{"compound": "Ge_Si defect 5.0 Å beneath the Si/Ti-terminated (210) surface of TiSi", "system": "axes b < c < a", "method": "rev-vdW-DF2", "height of Ge above the clean surface's top atoms [Å]": -4.97, "displacement of Ge from the lattice site [Å]": 0.05, "distance from Ge to the nearest Si [Å]": 2.45, "distance from Ge to the nearest Ti [Å]": 2.56, "Bader charge of Ge [e]": -1.15, "largest displacement of a host atom [Å]": 0.05}